Calculated properties

crystal; space group; functional; compression modulus [GPa]
hexagonal CaCu3Zn2; P6/mmm, no. 191; r2SCAN; 91
hexagonal HfTiB4; P6/mmm, no. 191; r2SCAN; 257